compound, space group, case, method, remark, surface formation energy [J m-2]
SnGeO4, "P21212, no. 18", "(0 1 0) facet, 5.1-Å-thick slab", PBE, -, 1.01
Ti4C3N, "R-3m, no. 166", "(11-20) facet, 7.6-Å-thick slab", r²SCAN, doubtful: it includes the strain energy of another functional's geometry, 3.67
Mg2ZnSi2, "P2/c, no. 13", "(0 0 1) facet, 13.3-Å-thick slab", PBE+D4, doubtful: it includes the strain energy of another functional's geometry, 0.92
beta-trigermanium tetranitride, -, "(0001) facet, 7.8-Å-thick slab", revTPSS, doubtful: it includes the strain energy of another functional's geometry, 2.01
ZnSnAsP, Cc, "(010) surface, 4.1 Å film", r²SCAN+rVV10, -, 0.72
LaPd2Sb2, "P4/nmm, no. 129", "(1 0 0) facet, 4.6-Å-thick slab", r²SCAN, doubtful: it includes the strain energy of another functional's geometry, 0.67
lithium metagallate (LiGaO2), "Pna21, no. 33", "(1 0 0) facet, 8.1-Å-thick slab", r²SCAN, -, 1.50
TiNbC2, "R-3m, no. 166", "(11-20) facet, 9.3-Å-thick slab", PET-OMAD-S (machine-learned potential), -, 3.67
CuAl3, R-3m, "(010) surface, 5.6 Å film", PET-OMat-S (machine-learned potential), -, 0.99
ZrTaC2, "P4/mmm, no. 123", "(1 1 0) facet, 4.6-Å-thick slab", PET-MAD-S 1.6 (machine-learned potential), -, 1.81
HfWO4, "P-1, no. 2", "(1 0 0) facet, 15.0-Å-thick slab", PET-OMAD-S (machine-learned potential), -, 1.82
Hf2TiC2O, I4/mmm, "(110) surface, 6.8 Å film", WC, doubtful: it includes the strain energy of another functional's geometry, 1.66